Simulation summary

crystal; symmetry; method; volume [Å³/atom]
MgIn7Si4F24; P-43m; PBE0; 17.5